Calculated properties

We ran GGA-PBEsol on substitutional Co on the Al site at the Σ3 (111)[1-10] symmetric tilt grain boundary of CsCl-type IrAl (0.62 nm² per solute atom) (remark: not checked against measurements; the fracture surfaces are metastable) and found that its Rice-Wang change in work of separation per solute atom, solute at its most stable site on either fracture surface (negative if embrittling) is -0.18 eV.
When a Cu_Ni substitutional defect at the Σ5 (210)[001] symmetric tilt GB in NiSi2 (fluorite) (1.30 nm² per solute atom) is calculated with RPBE (remark: not checked against measurements; the fracture surfaces are metastable; the cut leaves faces that lie above the crystal's plain ones), the Rice-Wang change in work of separation per solute atom, solute at its most stable site on either fracture surface (negative if embrittling) is -0.53 eV.
We ran RPBE on interstitial B at the metastable form of the coincidence interface of RuAl(110) with O-terminated α-quartz SiO2(0001) (1.26 nm² of interface per solute atom, surface cell ratio 10:6, relative rotation 0°, residual SiO2 strain 1.1% / -1%) (remark: the same calculation in r2SCAN missed its lab check; an idealized interface, with no sites tried inside the SiO2; the partner has distorted; the clean interface may be only metastable; it's nearly two separate defects in one place; may depend strongly on the coverage; the host has moments that may be an artifact; the interface was relaxed in a higher electronic state; the conductor would break within itself first; the fracture surfaces are metastable; the bare oxygen-rich face may have a lower form) and found that its Rice-Wang change in work of separation per solute atom, solute on the RuAl fracture surface (negative if embrittling) is -0.04 eV.
We ran GGA-PBEsol on Hf at the Cu(111)/TaN(0001) coincidence interface with Ta-terminated WC-type TaN (0.66 nm² of interface per solute atom, surface cell ratio 4:3, relative rotation 30°, residual TaN strain -0.6% / -0.6%) (remark: the same calculation in r2SCAN missed its lab check; an idealized interface, with no sites tried inside the TaN; the conductor would break within itself first) and found that its Rice-Wang change in work of separation per solute atom, solute on the TaN fracture surface (negative if embrittling) is 0.67 eV.